When an extra Ir atom in amorphous W2C (relaxed from the largest voids, mean over sites) is calculated with RPBE on r2SCAN geometries (remark: not checked against measurements; a learned potential made the glass; the glass settled further at some sites), the solution energy referenced to bulk Ir is 0.52 eV.
We ran one-shot HSE06 on r2SCAN+rVV10 orbitals and geometries on an isolated slab with 8 metal-atom layers built from bulk non-polar Pbcn ZrO2 in the (011) orientation (planes indexed using lattice constants 5.0, 5.6, 5.2 Å, after adsorption of 2 H2O on each face of the 38 Å² cell) (remark: not checked against measurements; the Pbcn crystal isn't quite a minimum; it may have no barrier to the lower form; sensitive to the arrangement of H; only metastable; the k-mesh can miss a band edge) and found that its ionisation energy (mean of both faces) is 7.79 eV, its mean electron affinity of the two faces is 1.92 eV and its computed energy gap (counting any surface states) is 5.87 eV.